| Compound | Symmetry | Case | Method | Remark | Result | experiment |
|---|---|---|---|---|---|---|
| AgCuAl₂ (11-20) | P-6m2 | slab thickness = 5.7 Å | r²SCAN+SOC | doubtful: it includes the strain energy of another functional's geometry | surface energy σ 1.03 J/m² | - |
| Al3PAsSb | Cm | (010) surface, 4.1 Å film | PET-OMAD-S+D3(BJ) (machine-learned potential) | - | surface energy σ 0.89 J/m² | - |
| ZrTiInN | P-6m2 | Pb_In (next to 6 In and 6 Ti), 1 of 8 replaced | PBE | - | a 3.201 Å; lattice parameter c 14.58 Å; mean distance between the dopant and its 12 nearest neighbours 3.111 Å; ΔV_atom/V_atom 0.430 % | - |
| Al6SiGe | P-6m2 | - | MACE-MPA-0 (machine-learned potential) | - | E_f 0.11 eV atom⁻¹ | - |
| GaAlNP (11-20) | R3m | slab thickness = 5.3 Å | HSEsol | - | calculated energy gap 1.56 eV | - |
| TiTaN₂ (10-10) | P-3m1 | slab thickness = 5.1 Å | r²SCAN+SOC | - | E_vac − EF 4.15 eV | - |
| Ga₂Al₃P₅ (0 1 0) | Cm | slab thickness = 3.9 Å | r2SCAN | - | valence band maximum below the vacuum level 6.14 eV | - |
| InAl₃As₄ | Cm | - | PBEsol | - | V/N 24.1 Å^3/atom | - |
| Ta₅As₄ (1 1 0) | I4/m | slab thickness = 13.8 Å | r2SCAN | doubtful: it includes the strain energy of another functional's geometry | surface energy σ 1.05 J/m² | - |
| FeCl2 | R-3m | - | r2SCAN | - | near-Fermi-level density of states (DOS, window half-width ≈ 0.2 eV) 0.712 states/eV per atom; mean magnitude of the group velocity on the Fermi surface 1.638 10⁵ m/s; spin polarisation near the Fermi level -100 %; maximum spin magnetic moment on a single atom 3.523 μB | ordered moment = 4.5 μB (rhombohedral, for Fe, neutron diffraction) |
| SbAsO₄ | P2₁/m | nanosheet, 2-layer | HSE06@PBE | - | conduction band minimum below the vacuum level 2.48 eV | - |
| HfTi3N2 | Amm2 | (010) surface, 13.9 Å film | r2SCAN | - | E_vac − EF 3.61 eV | - |